First-principles data

Ba2PbSnH8 [No. 99]
functional: PET-OMat-S (machine-learned potential)
remark: doubtful: it includes the strain energy of another functional's geometry
formation energy per atom: -0.1 eV per atom

SnSi7C8 [No. 6]
functional: GFN1-xTB (tight binding)
harmonic mean of the directional hole effective masses: 1.151 m_e

GaHg [P213], on the lattice of AgHg
functional: GGA-PBEsol
N(E) within ~0.2 eV of EF: 0.411 states/eV per atom

VTi2GeSi5 [No. 107], at the lattice parameters of VW2GeSi5
functional: GGA-PBE
calculated band gap: 0.0 eV